DFT results

Au2BaCsSb2 (space group P-3m1); r2SCAN+rVV10; net magnetic moment μ 0.00 μ_B/atom
SbAsO3 (space group Cc); r2SCAN+rVV10; net magnetic moment μ 0.00 μ_B/atom
Na2SrGeSb2P6O24 (space group C2/c); PBEsol; net magnetic moment μ 0.00 μ_B/atom
Nb7Ag2O19 (space group C2); r2SCAN (remark: the magnetic order is undecided); net magnetic moment μ 0.00 μ_B/atom
NaBiO3 (space group R3c); r2SCANh; net magnetic moment μ 0.00 μ_B/atom
Li3Cu3Zn2Al6SeS13 (space group P1); r2SCAN; net magnetic moment μ 0.00 μ_B/atom
Ba4SrO9 (space group I4/mmm); r2SCAN; net magnetic moment μ 0.00 μ_B/atom
Sn2CaBa (space group Pmmn); r2SCAN; net magnetic moment μ 0.00 μ_B/atom
Sn5InPt3 (space group C2/m); r2SCAN; net magnetic moment μ 0.00 μ_B/atom
Rh6AlAg24GdF48 (space group P-1); r2SCAN (remark: the magnetic order is undecided); net magnetic moment μ 0.09 μ_B/atom
HfV3WOs (space group R3m); r2SCAN; net magnetic moment μ 0.00 μ_B/atom
Zr2LaN4 (space group Fd-3m); r2SCAN (remark: the magnetic order is undecided); net magnetic moment μ 0.07 μ_B/atom